Computed values

Compound & Space group & Case & Functional & Remark & Principal ²⁷Al hyperfine value (smallest in size) [MHz] & Principal ²⁷Al hyperfine value (middle in size) [MHz] & Principal ²⁷Al hyperfine value (largest in size) [MHz] \\
\hline
2H-aluminum nitride & - & S$_\text{N}$-V$_\text{N}$, charge -1, spin 1/2, about C1 symmetry, nucleus: Al with 3 N at 1.93 to 1.95 Å, 2.91 Å from the atom with the most spin & DFT-HSE06 & the isotropic part lacks core polarization & 173 & 177 & 219 \\
sapphire (aluminum oxide) & - & Y$_\text{Al}$-O$_\text{i}$, charge -1, spin 1/2, about C1 symmetry, nucleus: Al with 6 O at 1.84 to 2.04 Å, 1.9 Å from the atom with the most spin & DFT-HSE06 & this charge is never the stable one; the isotropic part lacks core polarization & -10.3 & -12.3 & -12.8 \\
4H-silicon carbide & P6$_{3}$mc & Al$_\text{Si}$-O$_\text{C}$, 4H polytype, charge 0, spin 1/2, on the hexagonal site of C and the quasi-cubic site of Si, about C1 symmetry, nucleus: Al with 1 O at 1.94 Å and 3 C at 1.95 to 1.97 Å, part of the defect, 3.31 Å from the atom with the most spin & DFT-HSE06 & the isotropic part lacks core polarization & -0.06 & -1.09 & 4.60 \\
hexagonal La2O3 & P-3m1 & Al on La's site next to Sr on La's site, charge 0, spin 1/2, about C1 symmetry, nucleus: Al with 4 O at 1.79 to 1.81 Å, part of the defect, 3.36 Å from the atom with the most spin & DFT-HSE06 & a lower, rearranged state exists; the isotropic part lacks core polarization & -3.37 & -4.60 & -5.13 \\
cubic Y2O3 & Ia-3 & Al on Y's site next to interstitial H, charge +2, spin 1/2, on the Y site with 6 O at a mean 2.28 Å, about C1 symmetry, nucleus: Al with 4 O at 1.80 to 1.82 Å, part of the defect, 3.09 Å from the atom with the most spin & DFT-HSE06 & the isotropic part lacks core polarization & -3.15 & -4.19 & -4.53 \\
alpha-quartz GeO2 & P3121 & Al on Ge's site, charge +1, spin 1, about C2 symmetry, nucleus: Al with 4 O at 1.68 to 1.84 Å, part of the defect, 1.84 Å from the atom with the most spin & DFT-HSE06 & the isotropic part lacks core polarization & -23.7 & -24.3 & -26.4 \\